Simulation summary

DFT (r2SCAN) gives Gd3CuGeS7 in P6_3, hexagonal (T = 300 K) a lattice thermal conductivity along the a axis of 2.0 W m⁻¹ K⁻¹, a lattice contribution to the b-axis thermal conductivity of 2.0 W m⁻¹ K⁻¹ and a lattice thermal conductivity along the c axis of 2.3 W m⁻¹ K⁻¹.
r²SCAN+U predicts that BaSrNbWO6 in F-43m (remark: has imaginary modes) has a most negative phonon frequency of -66 cm^-1 and a high-frequency edge of the phonon DOS of 777 cm^-1.
r²SCAN+rVV10 gives SrSnSe2 in Cm a volume per atom of 29.4 Å³/atom.
HSE06+SOC predicts that holes in Ba2Zr7O16 in R-3 has an absolute Seebeck coefficient S(T = 300 K) at doping level N = 1e+18 cm⁻³ of 637 μV/K, an absolute Seebeck coefficient S(T = 300 K) at doping level N = 1e+19 cm⁻³ of 439 μV/K, an absolute Seebeck coefficient S(T = 300 K) at doping level N = 1e+20 cm⁻³ of 242 μV/K and an absolute Seebeck coefficient S(T = 300 K) at doping level N = 1e+21 cm⁻³ of 88 μV/K.
hybrid DFT (HSE06) gives K2WCl6 in C2/m, monoclinic an ε_inf of 3.07, a refraction index of 1.75, a birefringence Δn of 0.027, a normal-incidence reflectivity from ε∞ of 0.075 and an optical polarizability of 22.9 Å³ per formula unit.
DFT (r2SCAN) predicts that Nd3GaO6 in Cmc2_1, orthorhombic has a n (E ∥ a) of 1.995, a refractive index for light polarized along the b axis of 1.987 and a refractive index nc (E ∥ c) of 2.019.
r²SCAN+rVV10 predicts that BaMgBiF in P4/nmm, tetragonal (T = 600 K) has a 50% thermal conductivity accumulation frequency of 44 cm^-1 and a 90% thermal conductivity accumulation frequency of 106 cm^-1.
DFT (r2SCAN) predicts that SrMoO4 in P2_1/c, monoclinic (T = 300 K) has a κL ∥ a (within one 100 nm grain) of 0.92 W m⁻¹ K⁻¹, a lattice thermal conductivity along the b axis within a single 100 nm grain of 0.96 W m⁻¹ K⁻¹ and a lattice thermal conductivity along the c axis within a single 100 nm grain of 0.98 W m⁻¹ K⁻¹.
DFT (r2SCAN) predicts that Sr3GeO5 in I4cm, tetragonal (remark: signs depend on the cell's orientation) has a piezoelectric charge coefficient d15 of 3.4 pC/N, a piezoelectric charge coefficient d31 of -2.9 pC/N and a piezoelectric charge coefficient d33 of 17.8 pC/N.
HSE06+SOC gives BaAg2SnS4 in I222, orthorhombic a Seebeck coefficient at zero doping and 900 K with 1/τ(E) ∝ DOS(E) of -365 μV/K.
DFT (r2SCAN) gives SrGa2S4 in Cccm, orthorhombic (T = 600 K) a κL ∥ a (within one 100 nm grain) of 2.5 W m⁻¹ K⁻¹, a lattice thermal conductivity along the b axis within a single 100 nm grain of 1.0 W m⁻¹ K⁻¹ and a lattice thermal conductivity along the c axis within a single 100 nm grain of 0.94 W m⁻¹ K⁻¹.
r²SCAN+SOC gives hole carriers in ordered Cd0.2Zn0.8Te in P3m1, trigonal an absolute Seebeck coefficient S(T = 900 K) at doping level N = 1e+18 cm⁻³ of 509 μV/K, an absolute Seebeck coefficient S(T = 900 K) at doping level N = 1e+19 cm⁻³ of 316 μV/K and an absolute Seebeck coefficient S(T = 900 K) at doping level N = 1e+20 cm⁻³ of 164 μV/K.
r²SCAN and PBEsol+U gives ZnMnSe2 in P3m1 (remark: signs depend on the cell's orientation) an e15 component of the piezoelectric stress tensor of 0.06 C m⁻², an e22 component of the piezoelectric stress tensor of -0.07 C m⁻², an e31 component of the piezoelectric stress tensor of 0.06 C m⁻² and an e33 component of the piezoelectric stress tensor of -0.07 C m⁻².
r²SCAN+SOC predicts that BaIn in Cmcm, orthorhombic (remark: The undoped crystal's own electrons and holes change the coefficient by 10 μV/K or more up to 10²¹ per cm³ at 300 K, up to 10²¹ at 600 K and up to 10²¹ at 900 K, and the second set's often at heavier doping and lower temperature too. Those values, of which some even have their sign reversed, hang on the overlap, and on giving electrons and holes the same relaxation time. r2SCAN can close a real gap. HSE06 gives these bands no gap) has a 300 K intrinsic carrier concentration of 4.6e+20 cm⁻³, a 600 K intrinsic carrier concentration of 5.4e+20 cm⁻³ and a 900 K intrinsic carrier concentration of 6.7e+20 cm⁻³.
HSE06+SOC gives free carriers (electrons) in BaSn(PO4)2 in C2/m, monoclinic an absolute Seebeck coefficient S(T = 600 K) at doping level N = 1e+18 cm⁻³ of -528 μV/K, an absolute Seebeck coefficient S(T = 600 K) at doping level N = 1e+19 cm⁻³ of -332 μV/K, an absolute Seebeck coefficient S(T = 600 K) at doping level N = 1e+20 cm⁻³ of -153 μV/K and an absolute Seebeck coefficient S(T = 600 K) at doping level N = 1e+21 cm⁻³ of -54 μV/K.
DFT (r2SCAN) gives Li4Ca3Si2N6 in C2/m a formation energy of -1.16 eV per atom.